Task: estimate the HSE12s result for NiCuMoTi₃ (space group I4/mmm) (+2% (110) biaxial strain).
Answer: density of states within about 0.4 eV of the Fermi level 0.815 states/eV per atom, energy relative to the unstrained cell 6.440 meV/atom and mean in-plane stress, positive in tension 3.491 GPa

Task: estimate the AM05 result for TaIrPtZn (space group I-4m2).
Answer: density of states within about 0.4 eV of the Fermi level 0.352 states/eV per atom

Task: estimate the hybrid DFT (HSE06) result for W₃Te₄ (space group P6₃/m).
Answer: density of states within about 0.4 eV of the Fermi level 0.420 states/eV per atom

Task: estimate the DFT (PBEsol) result for MoTi₂C₂Si (space group P6₃mc).
Answer: density of states within about 0.4 eV of the Fermi level 0.384 states/eV per atom, shear modulus (Hill average) 143.3 GPa, Young's modulus (Hill average) 354.5 GPa, elastic constant C11 381.8 GPa, elastic constant C12 112.0 GPa and elastic constant C13 166.3 GPa

Task: estimate the DFT-LDA result for TaNbCo6Al4 (space group I4/mmm) (-1.5% biaxial strain in the (001) plane).
Answer: density of states within about 0.4 eV of the Fermi level 0.576 states/eV per atom

Task: estimate the DFT (r2SCAN) result for Sn₂Pd (space group Fm3̄m) (remark: doubtful).
Answer: density of states within about 0.4 eV of the Fermi level 0.343 states/eV per atom

Task: estimate the DFT (PBEsol) result for MgCu2O3 (space group Pmmn) (remark: doubtful: a missing or small moment may come from starting with too little spin, or none).
Answer: density of states within about 0.4 eV of the Fermi level 0.352 states/eV per atom

Q: What does hybrid DFT (HSE06) give for FeGe (space group Pm3̄m) (remark: doubtful)?
A: The density of states within about 0.4 eV of the Fermi level is 0.130 states/eV per atom.

Task: estimate the hybrid DFT (HSE06) result for TiScP (space group P4/nmm).
Answer: density of states within about 0.4 eV of the Fermi level 0.569 states/eV per atom

Q: What does TASK give for Re₂WO₈ (space group P3̄m1)?
A: The density of states within about 0.4 eV of the Fermi level is 0.340 states/eV per atom.

Q: What does r2SCAN+D3(BJ)+SOC give for TiSn3S6Te2 (space group P3m1)?
A: The density of states within about 0.4 eV of the Fermi level is 0.252 states/eV per atom.

Task: estimate the AM05 result for Y₂SbSe (space group C2/m).
Answer: density of states within about 0.4 eV of the Fermi level 0.393 states/eV per atom

Q: What does DFT (PBEsol) give for Ti2C (space group P-3m1)?
A: The density of states within about 0.4 eV of the Fermi level is 0.847 states/eV per atom and the highest zone-centre vibration of the computed cell is 666.2 cm⁻¹.

Task: estimate the optB86b-vdW result for BaPtSn3 (space group I4mm).
Answer: density of states within about 0.4 eV of the Fermi level 0.352 states/eV per atom

Task: estimate the DFT (PBEsol) result for Al₁₀AgCu (space group C2/m).
Answer: density of states within about 0.4 eV of the Fermi level 0.388 states/eV per atom, highest zone-centre vibration of the computed cell 324.2 cm⁻¹ and energy of mixing from AgAl5 and CuAl5 in the P-3m1 structure 6.294 meV/atom

Q: What does HISS give for Mn₃V₆Ti₂Hf (space group Immm)?
A: The density of states within about 0.4 eV of the Fermi level is 0.592 states/eV per atom.

Q: What does DFT (r2SCAN) give for Au₄Ru₄MoTa₃ (space group Imm2)?
A: The density of states within about 0.4 eV of the Fermi level is 0.549 states/eV per atom and the highest zone-centre vibration of the computed cell is 228.1 cm⁻¹.

Q: What does hybrid DFT (HSE06) give for rock-salt SnP (remark: doubtful)?
A: The density of states within about 0.4 eV of the Fermi level is 0.256 states/eV per atom.

Q: What does GAM give for Sn₂ReZrS₈ (space group C2/m)?
A: The density of states within about 0.4 eV of the Fermi level is 0.500 states/eV per atom.

Task: estimate the DFT-LDA result for TaNbN2 (space group P-6) (on the lattice of TaWN2).
Answer: density of states within about 0.4 eV of the Fermi level 0.165 states/eV per atom

Task: estimate the r2SCAN+SOC result for AuPdSrSiGe (space group C2).
Answer: density of states within about 0.4 eV of the Fermi level 0.420 states/eV per atom and energy of mixing from SrPdAuSi2 and SrPdAuGe2 in the I-4m2 structure -1.801 meV/atom

Task: estimate the hybrid DFT (HSE06) result for AgPdSn (space group Pmc21) (on the lattice of AgInSn) (remark: doubtful: a control may not isolate what it is meant to, or may not be quite as described).
Answer: density of states within about 0.4 eV of the Fermi level 0.361 states/eV per atom

Q: What does HISS give for Ba3CaFe2Se9 (space group P3m1) (remark: not the ground state)?
A: The density of states within about 0.4 eV of the Fermi level is 0.269 states/eV per atom, the spin polarisation near the Fermi level is -1.46 % and the largest spin moment on one atom is 3.780 μB.

Q: What does DFT (r2SCAN) give for NiPt5Cu4Ga2 (space group C2/m) (at 4 GPa)?
A: The density of states within about 0.4 eV of the Fermi level is 0.399 states/eV per atom.

Task: estimate the DFT (r2SCAN) result for GaPtCr₄S₈ (space group F4̄3m).
Answer: density of states within about 0.4 eV of the Fermi level 0.396 states/eV per atom, spin polarisation near the Fermi level 44.62 % and largest spin moment on one atom 2.862 μB

Q: What does DFT-LDA give for Rh₂TiGe₂ (space group Fmmm)?
A: The density of states within about 0.4 eV of the Fermi level is 0.697 states/eV per atom.

Q: What does DFT (r2SCAN) give for Ga₆PNSb₄ (space group C222)?
A: The density of states within about 0.4 eV of the Fermi level is 0.151 states/eV per atom, the highest zone-centre vibration of the computed cell is 440.1 cm⁻¹ and the energy of mixing from Ga3NSb2 and Ga3PSb2 in the I-4m2 structure is -19.98 meV/atom.

Q: What does SG4 give for GaAl₂Zn₃Y₆ (space group Immm)?
A: The density of states within about 0.4 eV of the Fermi level is 0.627 states/eV per atom and the energy of mixing from Y2ZnAl and Y2ZnGa in the Fm-3m structure is -1.099 meV/atom.

Task: estimate the DFT (PBEsol) result for Sn₂AlAg₃Sr₆ (space group C2).
Answer: density of states within about 0.4 eV of the Fermi level 0.704 states/eV per atom

Q: What does HISS give for Ta2Ru3VN6 (space group P-6m2) (on the lattice of Ta2Nb3VN6)?
A: The density of states within about 0.4 eV of the Fermi level is 0.539 states/eV per atom.

Task: estimate the HSE06+D3(BJ) result for Zr₃Te₂ (space group I4/mmm).
Answer: density of states within about 0.4 eV of the Fermi level 0.398 states/eV per atom

Task: estimate the DFT (r2SCAN) result for Rh₂MoMg (space group Cmmm).
Answer: density of states within about 0.4 eV of the Fermi level 0.623 states/eV per atom and highest zone-centre vibration of the computed cell 335.3 cm⁻¹